DFT results

PET-OMAD-S (machine-learned potential) run on tetragonal potassium hexachlorostannate(IV) in P4/mnc, No. 128 finished: formation energy = -1.51 eV per atom; vs measured: K2SnCl6 (cubic, Fm-3m): formation enthalpy = -1482 kJ/mol